Simulation summary

When Mg3HgSe4 (P-43m, No. 215) (+2.4% biaxial strain in the (111) plane, other dimensions held) is calculated with hybrid DFT (HSE06), the calculated minimum direct energy gap is 2.068 eV.
When InScAl3N5 (R3m, No. 160) (+1.2% uniaxial strain along [0001]) is calculated with HSE12, the calculated minimum direct energy gap is 3.036 eV, the E_strain is 1.906 meV/atom and the uniaxial stress σ (positive in tension) is 4.222 GPa.
We ran PBE0-1/3+SOC on BiTeF (P6_3mc, No. 186) and found that its calculated minimum direct energy gap is 2.377 eV.
We ran hybrid DFT (HSE06) on Cd3SSe2 (Cmc2_1, No. 36) (on the lattice of Hg3SSe2) and found that its calculated minimum direct energy gap is 1.780 eV.